Simulation summary

At the r2SCAN+rVV10 level, initially bare Ni(111), after adsorbing 9.6 S per nm² (0.62 nm² cell) (remark: a rebuilt layer, which a real surface needn't reach; from a provisional projection; its electronic state is in doubt) shows a mean ICOHP before the modification step for the back bonds to nickel that remain intact, at a lifted surface nickel atom bonded to 3 of the added sulfur atoms of -1.15 eV and an avg. ICOHP, intact back bonds to Ni (modified surface, lifted surface Ni bonded to 3 added S) of -0.48 eV.
According to rev-vdW-DF2//r2SCAN+rVV10, C2H2 on mono-Cl-terminated Si(100)-(2×1), both dimer atoms carrying one Cl each (associative (non-dissociative) adsorption at 0.85 nm⁻²) (remark: not checked against measurements; at best metastable, as a reacted form is lower in r2SCAN+rVV10) has an adsorption energy E_ads (negative = exothermic) of -0.13 eV.
According to r²SCAN, a Zn atom (bonded to 4 O; 2.50 Å from the defect) at interstitial H (charge +1; as a hydroxyl; nearest metals Zn at 2.5 Å, Zn at 2.5 Å, Zn at 2.6 Å, Zn at 2.7 Å and Ga at 3.2 Å) in amorphous phase of In-Ga-Zn-O with 1:1:4 cation stoichiometry (remark: not checked against measurements; a learned potential made the glass; without the cell's charged background, about 0.2 eV higher per unit of positive charge; with the core hole its sign may differ) has an initial-state Zn 1s core-level binding energy shift relative to the Zn average in the defect-free film of 0.68 eV and an initial-state Zn 1s core-level shift (CLS) from the same atom's binding energy in the pristine structure of 0.36 eV.
At the r2SCAN + T-matrix and Boltzmann transport level, a sodium-for-indium substitution in rhombohedral GaInO4Zn in R3m, #160 (ordered host, defect charge -2, defect density 1E20/cm³, carrier scattering of phonons omitted, direction-averaged) (remark: this method missed its lab check on dopants that give free carriers; the change in the bonds probably reaches beyond the atoms calculated; the real, disordered material conducts heat much less well) shows a κ_L (300 K, defect mass perturbation only) of 23.0 W/(m·K).
At the ωB97X-D3(BJ) level, gaseous PdCp(NH2) (name: amido(cyclopentadienyl)palladium) shows a minimum Pd–C distance between central atom and ligand of 2.125 Å, a longest center-to-ligand Pd–C distance of 2.624 Å, a Pd–N distance of 1.909 Å and a θ(Cp-Pd-N) of 148 °.
According to scalar-relativistic r2SCAN, an isolated pair of neutral Na and Mn atoms (lowest electronic state found, positive if the Mn end is positive) has a dipole moment at R = 0.15 Å of -0.08 D, a dipole moment at R = 0.2 Å of 0.57 D, a dipole moment at R = 0.25 Å of 0.88 D, a dipole moment at R = 0.3 Å of 0.81 D, a dipole moment at R = 0.35 Å of 3.07 D and a dipole moment at R = 0.4 Å of 2.89 D.
At the r2SCAN-D4//ωB97X-D3(BJ) level, the Cl⁻ + Mn(CO)4⁺ ion-pair channel of gas-phase MnCl(CO)4 under electron impact (remark: not checked against measurements; a ground state's spin is unsure) shows a thermochemical reaction threshold ΔE(0 K) of 8.15 eV.
At the r2SCAN+rVV10 level, the 180° domain wall on (11-20) in wurtzite SiC (the armchair inversion boundary) (remark: not checked against measurements) shows a wall energy of 548.7 mJ/m², a domain-wall migration barrier per unit area of 586.2 mJ/m², a critical electric field for barrier-free rigid-wall translation at 0 K of 39 MV/cm and a ΔP (across the wall) of 382.8 μC/cm².
At the r2SCAN ΔSCF on r2SCAN+rVV10 geometries level, a surface W atom (bonded to 10 W, and to 2 C and Ru of the adsorbate; 0.1 Å above the adsorbate-free surface's top heavy atom) beside intact adsorbed RuCp2 on clean (110) surface of tungsten (0.88 nm⁻² coverage) (remark: its lab check passed, but had no case like this; partly dissociated, with a bond stretched by over 18%) shows an E_B(W 4f7/2) (E_F = 0, calibrated to one experimental line) of 31.34 eV, a XPS chemical shift of W 4f7/2 from the substrate component of -0.06 eV, an initial-state term of ΔE_B(W 4f7/2) relative to the substrate line of 0.03 eV and a W 4f7/2 XPS shift due to final-state effects, measured from the substrate's own peak of -0.09 eV.
According to HSE, a complex of a nitrogen-for-oxygen substitution and a germanium-for-indium substitution in cubic In2O3 (charge +1, spin 1/2, on the In site with 6 O at a mean 2.18 Å, about C1 symmetry, nucleus: O with 1 Ge at 1.98 Å and 3 In at 2.26 to 2.29 Å, 2.64 Å from the atom with the most spin) (remark: this charge is never the stable one) has a principal component of A(¹⁷O) with the smallest absolute value of -6.40 MHz, a principal component of A(¹⁷O) with the second-largest magnitude of -6.80 MHz, a largest-magnitude principal value of the ¹⁷O hyperfine tensor of -43.3 MHz and a core-polarization contribution to the ¹⁷O isotropic hyperfine coupling constant of 10.1 MHz.
At the rev-vdW-DF2 level, the reaction Al(C2H5)(Cp)* → Al(C2H5)* + (Cp)* on Al-terminated Al3Ti(110) (remark: this method puts whole depositions too far uphill) shows a reaction energy with each species adsorbed separately of -0.05 eV.
According to r²SCAN, a cobalt-for-titanium substitution in orthorhombic Si2Ti in Fddd, #70 (a < b < c axis setting) (remark: not checked against measurements) has a relative formation energy of Co (most stable site = 0) under extreme Ti-rich conditions, at which a native defect forms at no energy cost of 1.44 eV, a relative formation energy of Co (most stable site = 0) under extreme Si-rich conditions, at which a native defect forms at no energy cost of 0.00 eV and a formation energy relative to the most stable Co site, at the midpoint of the chemical potential range of 0.00 eV.
At the rev-vdW-DF2 on r2SCAN+rVV10 geometries level, one Sc atom on defect-free freestanding single-layer 1T-PtSe2 (remark: the same calculation in r2SCAN+rVV10 missed its lab check) shows an adsorption energy at the most stable site, relative to the isolated atom (positive = bound) of 5.60 eV.
According to r2SCAN-D4//ωB97X-D3(BJ), the AsF4 + F channel of gas-phase AsF5 dissociation (remark: not checked against measurements) has a bond strength (BDE, 0 K) of 4.18 eV.
According to rev-vdW-DF2, Ta((CH3)3CN)(N(CH3)2)3 adsorbed on N-terminated ε-TaN(10-11) (remark: this method missed its lab check; some starts fell apart, so it may be short-lived) has an E_ads (negative if bound) of -4.03 eV and a ΔE_f [Ta(s), CH4(g), NH3(g), H2(g) reference] of 3.73 eV.
According to r2SCAN molecular dynamics, one impact of a neutral 14 eV Ar atom on graphite(0001) surface (approach at 45° from perpendicular, extrapolated incoming path passing two first-layer C atoms at 1.26 and 0.43 Å, target temperature 0 K, depth increasing inward from the highest host atom) (remark: one trajectory, not a mean) has a ΔE_pot(t = 1.3 fs) of -0.03 eV, a ΔE_pot(t = 9.2 fs) of 0.08 eV, a ΔE_pot(t = 17.2 fs) of 0.75 eV, a ΔE_pot(t = 25.6 fs) of 2.77 eV, a ΔE_pot(t = 33.1 fs) of 4.43 eV and a ΔE_pot(t = 35.2 fs) of 4.59 eV.
According to rev-vdW-DF2//r2SCAN+rVV10, atomic N adsorbed on a free monolayer of MoS2, with one top S in 16 missing (coverage 0.72 per nm²) (remark: not checked against measurements) has an adsorption energy E_ads (negative = exothermic) of -6.19 eV and an adsorption energy E_ads, with ½ E(N2) as the adsorbate reference of -1.03 eV.
At the ωB97M-V//ωB97X-D3(BJ) level, the gas-phase dissociative ionization e⁻ + AlBr3(PMe3) → AlBr3 + PMe3⁺ + 2 e⁻ (remark: not checked against measurements) shows a thermochemical reaction threshold ΔE(0 K) of 9.36 eV.
According to HISS, Tc on Hf's site in monoclinic HfO2 in P21/c (net spin 1 μB at charge +2 and 2 μB at charge +1) (remark: this method missed its lab check) has a double donor level (2+/+) above E_v of 1.15 eV and a double donor level (2+/+) below E_c of 5.43 eV.
According to r2SCAN+rVV10, the reaction Ru(dmbd)(CO)3 → Ru(dmbd)(CO)2* + CO (Ru(dmbd)(CO)3 = tricarbonyl(2,3-dimethylbutadiene)ruthenium) on AlN(0001) with 75% of the surface Al atoms bearing NH2 and 25% bearing NH3 (supercell area of 1.00 nm²) (remark: the polar slab has an unscreened field) has a d_Ru-N (new bond, product state) of 2.46 Å.
At the r²SCAN level, cubic NTi in Fm-3m, #225 (compression ∥ [100], all other σ_ij = 0) (remark: past the first instability in r2SCAN) shows a lateral strain ε_lat parallel to [010] at 26% axial shortening of 9.1 %, a lateral strain ε_lat parallel to [010] at 28% axial shortening of 11.2 % and a lateral strain ε_lat parallel to [010] at 30% axial shortening of 14.5 %.
At the GGA-PBEsol level, the band of the Si-O stretch of OH bonded to Si (mixed with the motion of the slab's own bonds; 2 modes per cell) at the reacting site after the step O-H* + Si(nPr)(OMe)3 → O-Si(nPr)(OMe)2* + MeOH on a-SiO2 surface at a coverage of 4.1 OH/nm² (simulation cell of 1.5 nm²) (remark: not checked against measurements; one small patch, and a learned potential made the glass; the product may have lower forms; less sure, as it couples to atoms that were held) shows an IR intensity per cell from the dynamic dipole normal to the surface of 91 km/mol.
According to DD-PBE0 on HSE06 geometries, interstitial W in α-Al2O3 in R-3c (charge +1, spin 1/2, about Ci symmetry, nucleus: Al with 6 O at 1.83 to 1.98 Å, 3.69 Å from the atom with the most spin, mean of 2 alike) has a Voronoi atomic spin population ρ of 0.001 electrons.
At the LAK level, tetragonal Au2CaSi2 in I4/mmm, #139 (r2SCAN-optimized geometry) shows a ballistic conductance per unit area across the (001) plane of 0.542 ×10¹⁵ S/m², a ballistic conductance per unit area across the (100) plane of 0.486 ×10¹⁵ S/m², a ballistic conductance per unit area across the (110) plane of 0.473 ×10¹⁵ S/m², a ballistic conductance per unit area across the (101) plane of 0.493 ×10¹⁵ S/m² and a ballistic conductance per unit area across the (111) plane of 0.476 ×10¹⁵ S/m².